Simulation summary

When Bi12Ta3MoO28 (No. 1) is calculated with r²SCAN, the volume is 15.0 Å³ per atom.